Computed values

With r2SCAN, we obtain for interfacial diffusion of Zn along the N-terminated Rh(111)–TiN(111) coincidence boundary (near-coincidence 16:13 cell, rotated through 13.9°, TiN layer under -0.4% and -0.4% in-plane strain) (remark: this method missed its lab check; an idealized interface) an activation energy for diffusion along [-101] (including any defect formation energy) of 2.02 eV, an activation energy for diffusion along [1-21] (including any defect formation energy) of 2.02 eV, an activation energy difference relative to bulk diffusion, along the easiest direction of -1.46 eV and a lowest grain-boundary diffusion activation energy relative to bulk, including the segregation energy of -1.84 eV.
Calculations on diffusion of titanium in bulk ruthenium with r2SCAN (remark: this method missed its lab check) yield a sum of migration energy and any defect formation energy of 5.06 eV.
Calculations on B diffusion along the fcc Ir Σ3[1-10](111) STGB with r2SCAN (remark: this method missed its lab check) yield an activation energy for diffusion along [1-10] (including any defect formation energy) of 1.75 eV, an activation energy for diffusion along [11-2] (including any defect formation energy) of 1.75 eV, an activation energy difference relative to bulk diffusion, along the easiest direction of -0.65 eV and a lowest grain-boundary diffusion activation energy relative to bulk, including the segregation energy of -0.62 eV.
With RPBE, we obtain for interphase-boundary diffusion of O along coincidence-matched Ir(111)/Ta-terminated WC-prototype TaN(0001) (near-coincidence 16:13 cell, rotated through 13.9°, TaN layer under 2.7% and 2.7% in-plane strain) (remark: the same calculation in r2SCAN missed its lab check; an idealized interface) an activation energy for diffusion along [-101] (including any defect formation energy) of 2.60 eV, an activation energy for diffusion along [1-21] (including any defect formation energy) of 2.60 eV, an activation energy difference relative to bulk diffusion, along the easiest direction of -0.03 eV and a lowest grain-boundary diffusion activation energy relative to bulk, including the segregation energy of -4.29 eV.
Calculations on diffusion of boron in bulk rhodium with RPBE (remark: the same calculation in r2SCAN missed its lab check) yield a sum of migration energy and any defect formation energy of 2.04 eV.
With r2SCAN, we obtain for Mn interface diffusion at the Ru(0001) ∥ TiN(111) CSL interface (Ti termination) (near-coincidence 16:13 cell, rotated through 13.9°, TiN layer under 0.3% and 0.3% in-plane strain) (remark: this method missed its lab check; an idealized interface) an activation energy for diffusion along [2-1-10] (including any defect formation energy) of 3.96 eV, an activation energy for diffusion along [01-10] (including any defect formation energy) of 3.96 eV, an activation energy difference relative to bulk diffusion, along the easiest direction of -1.02 eV and a lowest grain-boundary diffusion activation energy relative to bulk, including the segregation energy of -1.15 eV.
Calculations on diffusion of carbon in bulk copper with rev-vdW-DF2 (remark: the same calculation in r2SCAN missed its lab check) yield a sum of migration energy and any defect formation energy of 1.08 eV.
With RPBE, we obtain for intergranular diffusion of N along the Σ9 (221)[1-10] symmetric tilt boundary in bcc Mo (remark: the same calculation in r2SCAN missed its lab check) an activation energy for diffusion along [1-10] (including any defect formation energy) of 1.29 eV, an activation energy for diffusion along [11-4] (including any defect formation energy) of 2.03 eV, an activation energy difference relative to bulk diffusion, along the easiest direction of 0.61 eV and a lowest grain-boundary diffusion activation energy relative to bulk, including the segregation energy of -1.61 eV.
With r2SCAN, we obtain for boundary diffusion of Au along the commensurate (coincidence) Cu(111)/3C-SiC(111) interface, Si termination (near-coincidence 13:9 cell, rotated through 13.9°, SiC layer under -1.4% and -1.4% in-plane strain) (remark: this method missed its lab check; an idealized interface) an activation energy for diffusion along [-101] (including any defect formation energy) of 1.81 eV, an activation energy for diffusion along [1-21] (including any defect formation energy) of 1.81 eV, an activation energy difference relative to bulk diffusion, along the easiest direction of 0.02 eV and a lowest grain-boundary diffusion activation energy relative to bulk, including the segregation energy of -0.38 eV.
Calculations on oxygen grain-boundary diffusion along the CSL Σ5 (210)[001] symmetric tilt boundary in face-centred cubic gold with PBEsol (remark: the same calculation in r2SCAN missed its lab check) yield an activation energy for diffusion along [001] (including any defect formation energy) of 0.25 eV, an activation energy for diffusion along [1-20] (including any defect formation energy) of 0.32 eV, an activation energy difference relative to bulk diffusion, along the easiest direction of -0.37 eV and a lowest grain-boundary diffusion activation energy relative to bulk, including the segregation energy of -1.06 eV.